[rev-vdW-DF2] a-SiO2 surface at a coverage of 4.1 OH/nm², band of the O-H stretch of OH bonded to Si (one mode per cell) at the reacting site after the step O-H* + O-SiMe2(NMe2)* → (O)2SiMe2* + HNMe2 (earlier: SiMe2(NMe2)2 binds at O-H and loses NMe2 as HNMe2), 1.5 nm² cell (remark: such values missed their lab check in r2SCAN+rVV10; one small patch, and a learned potential made the glass; the product may have lower forms): harmonic normal-mode frequency = 3715 cm^-1
[rev-vdW-DF2//r2SCAN+rVV10] clean C54-TiSi2(001), reaction MoCp2H2 → MoH2(C5H5)* + C5H5* (MoCp2H2 = bis(cyclopentadienyl)dihydridomolybdenum), 1.57 nm² cell (remark: not checked against measurements; other bonds change too; the slab has a lower form): reaction energy with the products still adsorbed, referenced to the separated reactants = -3.60 eV
[r²SCAN] interstitial H near the interface of amorphous SiO2 on amorphous InGaZnO4, 1.5 Å into the amorphous SiO2 from interface 1, bonded to 1 O at charge +1, bonded to 1 In + 1 Zn at charge -1 (remark: one site in one model; one charge is only metastable; not converged with the cell's size; its depth differs with its charge; the same calculation in HSE06 missed its lab check): E_t − E_v (+1/-1), a-InGaZnO4 = 3.27 eV
[r2SCAN on r2SCAN+rVV10 geometries] clean Ir(111) surface, C atom (bonded to 3 H and Pt; C-Pt 2.03 Å; one of 2 alike) of intact adsorbed Pt(MeCp)Me3, coverage 0.98 per nm² (remark: a charge-transfer final state, so the main line may lie higher): q_Bader(C) with the core hole (hole charge included) = -1.05 e, Bader electrons gained by the adsorbate upon core-hole creation (overestimates the charge transfer) = 0.89
[rev-vdW-DF2//r2SCAN+rVV10] clean Mo(110) surface, reaction triazole → C2H3N3* (with its ring open; triazole = 1,2,4-triazole), 1.12 nm² cell (remark: r2SCAN+rVV10 missed its lab check on barriers): transition-state energy relative to the adsorbed state = 0.29 eV, apparent activation energy relative to the separated reactants = -1.83 eV
[CCSD(T)//ωB97X-D3(BJ)] electron-impact ion-pair formation from gas-phase TeCl(SH) yielding TeCl⁺ and SH⁻ (remark: not checked against measurements): thermochemical threshold E_th(0 K) = 8.78 eV
[PBE0-D3(BJ)//ωB97X-D3(BJ)] the gas-phase dissociative ionization e⁻ + SbCl3(NH3) → SbCl2(NH3) + Cl⁺ + 2 e⁻ (remark: not checked against measurements): thermochemical threshold E_th(0 K) = 16.42 eV
[optB86b-vdW] 3-layer stack of GaS in AbbA BaaB AbbA stacking, sites lettered from the bottom, anions in capitals (remark: not checked against measurements): atom-averaged electrostatic potential of layer 2 minus that of layer 1 (counting from the bottom) = 7.1 mV, atom-averaged electrostatic potential of layer 3 minus that of layer 2 (counting from the bottom) = -7.1 mV
[HSE] 4H-silicon carbide, P(Si)-O(C), 4H polytype, charge +2, spin 1/2, on the hexagonal site of C and the quasi-cubic site of Si, about Cs symmetry, nucleus: C with 4 Si at 1.87 to 1.90 Å, 4.57 Å from the atom with the most spin, mean of 2 alike: ¹³C hyperfine tensor eigenvalue with the smallest absolute value = 11.0 MHz, ¹³C hyperfine principal value A_2 (intermediate in magnitude) = 11.1 MHz, A(¹³C) principal value (largest in magnitude) = 16.1 MHz, core-polarization correction to the ¹³C Fermi-contact hyperfine coupling = -1.47 MHz
[r2SCAN ΔSCF on r2SCAN+rVV10 geometries] HfO2(-111) (monoclinic, hydroxylated, 2.3 terminal OH nm⁻² + 2.3 bridging OH nm⁻²), C atom (in C9H24HfN3; bonded to 2 H, N and C; one of 3 alike) of the adsorbed product of the step O-H* + Hf(NEtMe)4 → O-Hf(NEtMe)3* + HNEtMe, coverage 0.76 per nm² (remark: not checked against measurements; the product may have lower forms): ΔBE(C 1s) vs. gas-phase TEMAHf (reference C bonded to 2 H, N and C) = -0.46 eV, initial-state part of the C 1s shift (relative to C bonded to 2 H, N and C in gaseous Hf(NEtMe)4) = 0.65 eV, final-state (screening) part of the C 1s shift (relative to C bonded to 2 H, N and C in gaseous Hf(NEtMe)4) = -1.11 eV
[rev-vdW-DF2//r2SCAN+rVV10] Si(111), with one F on each top Si atom, etch step (*Si)SiF3 + H2O(g) → *SiH + SiF3(OH)(g) (H2O breaking the last Si-Si back bond; once the site has reacted with 2 F2), 1.15 nm² cell (remark: not checked against measurements; an adsorbed atom starts beneath the surface; may include the relief of strain in an etched pit; other bonds change too): relative energy of the separated products (separated reactants = 0) = -1.46 eV, reaction energy from separated reactants to adsorbed products = -1.84 eV, desorption energy E_des of the volatile product = 0.38 eV
[PBEsol + Landauer transport] Zn substituting for Ni at the Σ5 (310)[001] symmetric tilt grain boundary in CsCl-type NiAl, 3.86 solute atoms per nm² (remark: the same calculation in r2SCAN missed its lab check on pure metals' clean boundaries; the solute changed the boundary's structure; may not be converged): impurity-induced excess boundary resistance (resistance × area) = 0.168 fΩ m², resistance-area product = 0.724 fΩ m², 1 − T̄ (T̄ = mean electron transmission probability) = 42.2 %, Landauer–Büttiker conductance per unit area = 0.5824 ×10¹⁵ S/m²
[LAK on r2SCAN geometries] underdense amorphous InGaZnO4 of density 4.75 g/cm³, Ga atom (bonded to 3 O and 1 H; to 4 O without the defect; 1.75 Å from the defect) at an O vacancy holding one H (charge +1; as H on metal; the missing O was bonded to 2 Ga and 1 Zn; nearest metals Ga at 1.7 Å, Ga at 1.9 Å, Zn at 2.3 Å, Ga at 3.6 Å and In at 3.8 Å) (remark: such values missed their lab check; a learned potential made the glass): ⁷¹Ga quadrupole coupling constant (C_Q) = 26.0 MHz
[HSE] α-Al2O3 (R-3c), Si on Al's site next to interstitial H, charge -1, spin 1/2, about C3 symmetry, nucleus: O with 1 Si at 1.80 Å and 3 Al at 1.87 to 1.96 Å, 1.8 Å from the atom with the most spin, mean of 3 alike: ¹⁷O isotropic hyperfine coupling constant = -99.2 MHz, anisotropic ¹⁷O hyperfine coupling constant b (A∥ = a + 2b) = -10.8 MHz, ¹⁷O quadrupolar coupling constant C_Q = 2.61 MHz, EFG asymmetry parameter η = 0.23, spin density integrated over the atom's Voronoi cell = 0.070 electrons, atomic s spin population ρ_s (PAW sphere) = 0.011 electrons
[r²SCAN] AlN (wurtzite), Mg content 4.17% and Ti content 4.17% of cation sites, stress-free, one quasi-random Al44Mg2Ti2N48 cell (remark: the same calculation in r2SCAN+rVV10 missed its lab check): optical dielectric constant normal to the c-axis = 4.35, out-of-plane optical dielectric constant (parallel to c) = 4.58
[scalar-relativistic CCSD(T)] isolated Cu⁰–Hg⁰ atom pair, lowest electronic state found, relative to the separate atoms (remark: not checked against measurements): pair potential V(r) at r = 2.4 Å = -0.225 eV
[r2SCAN+rVV10] atomic Cl adsorbed on hydroxylated tetragonal SrTiO3(001), SrO-ended, with 3.3 OH that bridge two Sr and 3.3 lattice OH per nm², coverage 0.83 per nm² (remark: the real surface's reconstruction is left out; the surface is metastable, as it has a lower form; a bond of the surface opens): shortest interfacial Cl-Sr bond, adsorbate Cl to substrate Sr = 2.89 angstrom
[HSE06 ΔSCF on r2SCAN geometries] amorphous In-Ga-Zn oxide (In:Ga:Zn = 3:1:2), O atom (neighbours Zn at 2.00 Å (which has 4 O), In at 2.15 Å (5 O), In at 2.19 Å (5 O), In at 2.20 Å (6 O)), defect-free, quenched sample 2 (remark: not checked against measurements; a learned potential made the glass): core-electron binding energy shift ΔCEBE of O 1s from the O mean in the defect-free film = 0.40 eV
[LDA] a parallel bilayer of WSe2 sliding from AbA BcB to AbA CaC stacking, at -4% biaxial strain, sites lettered from the bottom, anions in capitals (remark: not checked against measurements): shear domain-wall energy per unit length in the FK model = 1.117 eV/nm, tensile domain wall energy γ_DW from the Frenkel-Kontorova model = 1.731 eV/nm, domain wall (DW) width (tensile type, Frenkel-Kontorova estimate) = 7.28 nm
[HISS] a Ga dangling bond (backed by three N) near the interface of SiO2 on the polar faces of GaN, 0.7 Å into the GaN from interface 1, the Ga face, (0001), of GaN against SiO2, total charge 0, reaction: Ga• + H2 → Ga-H + H (remark: one path at one site in one model; the released atom ends up bonded, not free; the reactants have a lower arrangement; not checked against measurements): ΔE_rxn = -0.07 eV
[harmonic transition-state theory on optB88-vdW//rev-vdW-DF2] the reaction Rh(CH2CHCHCH2)* + O* → Rh(CH2CHCCH2)* + OH* on Rh(111) (remark: the same calculation in rev-vdW-DF2 missed its lab check on barriers): log10 of the forward rate coefficient in s⁻¹ per surface site at 200 °C, for unit coverages of the reactants = -0.5, log10 of the forward rate coefficient in s⁻¹ per surface site at 300 °C, for unit coverages of the reactants = 1.8, log10 of the forward rate coefficient in s⁻¹ per surface site at 400 °C, for unit coverages of the reactants = 3.5, common logarithm of the rate constant of the back reaction in s⁻¹ per site, at 300 °C and unit coverages = 3.4
[HSE] O interstitial in amorphous Ga2O3, at a site where it rests at charge 0 as a peroxide ion, with O bonded to Ga at 2.07 Å, Ga at 2.08 Å, and O bonded to Ga at 1.92 Å, Ga at 1.96 Å (remark: a learned potential made the glass; not checked against measurements, and a related check on crystals missed; the RPA puts such levels lower in energy; one site in one model): (0/2−) charge transition level below the CBM = 1.48 eV
[LAK] InPtLu (#189), r2SCAN structure: Sharvin conductance per unit area through the (0001) plane = 0.641 ×10¹⁵ S/m², Sharvin conductance per unit area through the (10-10) plane = 0.371 ×10¹⁵ S/m², Sharvin conductance per unit area through the (11-20) plane = 0.379 ×10¹⁵ S/m², Sharvin conductance per unit area through the (10-11) plane = 0.627 ×10¹⁵ S/m²
[r2SCAN-D4//ωB97X-D3(BJ)] appearance of F⁺ from gaseous AlF(OH)2 under electron impact (co-products: Al(OH)2 + 2 e⁻) (remark: not checked against measurements): thermochemical threshold E_th(0 K) = 24.11 eV